DFT results

## O penetration TS at NbSi₂(101̄2) (Si-terminated), the most weakly bound atom of an adsorbed layer of 9.8 O atoms/nm² (10 per cell), with the others left on the surface, between its most stable site up to 2.15 Å deep and that 2.15 to 4.3 Å deep
rev-vdW-DF2 results
remark: the layer reconstructs the surface, and other reconstructions may be lower
vibrational frequency of O in the fixed host (lower of two modes across the path): 250 cm⁻¹
vibrational frequency of O in the fixed host (higher of two modes across the path): 688 cm⁻¹

## initially bare GaAs(110), after adsorbing 17.7 Br per nm², 1.35 nm² cell
r²SCAN+rVV10 results
remark: a lower structure may exist; a rebuilt layer, which a real surface needn't reach; from a provisional projection
mean ICOHP of the intact back bonds to As before the modification (surface Ga bonded to 1 Br of the added atoms): -4.91 eV
mean ICOHP of the intact back bonds to As after the modification (surface Ga bonded to 1 Br of the added atoms): -5.16 eV

## monoclinic Ga₂O₃, complex of a Zn-for-Ga substitution and a Cl-for-O substitution, charge +1, spin 1/2, on the Ga site with 4 O at a mean 1.84 Å and the O site with 3 Ga at a mean 1.91 Å, about C1 symmetry, nucleus: Ga with 6 O at 1.92 to 2.08 Å, 2.01 Å from the atom with the most spin
r²SCAN on HSE06 geometries results
remark: the isotropic part lacks core polarization; in a test radical the isotropic part was over 25% off the all-electron value
isotropic ⁶⁹Ga hyperfine coupling a: -50.8 MHz
axial ⁶⁹Ga hyperfine coupling b (A∥ = a + 2b): 0.00 MHz

## OH-capped Si(111) with 0.9 OH per nm² swapped for F (one OH on every top Si before exchange), 1.15 nm² cell
r²SCAN+rVV10 results
number of broken back bonds in the cell: 0

## surface reaction cyclo[C(CH₃)(SiH)CHCHCHCH]* → (MeCp)* + SiH* over Si-terminated ZrSi₂(021), axis setting c < a < b
RPBE//rev-vdW-DF2 results
remark: not checked against measurements
reaction energy (each species adsorbed separately): -0.69 eV

## a-C:H with 36 at.% H (modeled as C₉₆H₅₄), reaction C=C + NH3 → C(NH2)-CH of one molecule with one C=C bond, at one 1.34 Å bond picked as typical, with the attacked C bonded to 1 H and 2 C, and the double bond's other C to 3 C at angles of 117° and 126° to the bond
r²SCAN+rVV10 results
remark: barely checked against measurements; the glass is a bond-switching model; probably about 0.2 eV too low, to judge by coupled cluster on molecules
transition-state energy (relative to the free gas and the empty glass): 3.24 eV
activation barrier (from the molecule's lowest state beside the bond): 2.62 eV

## GaF3(01-12) at its fivefold site, reaction Ga(CF3COO)3* → Ga vacancy + Ga(CF3COO)3(g) at a top Ga atom (originally bonded to 5 F), 2.01 nm² cell
ωB97M-V//r²SCAN+rVV10 results
remark: not checked against measurements; a state may be metastable
desorption energy of the etch product: 4.82 eV

## amorphous oxide of Ga and Zn in the atomic ratio 2:1, O atom (bonded to 2 Ga and 1 Zn at 1.83 to 2.02 Å), defect-free, quenched sample 6
LAK on r²SCAN geometries results
remark: such values missed their lab check; a learned potential made the glass
quadrupole coupling C_Q of ¹⁷O: 5.84 MHz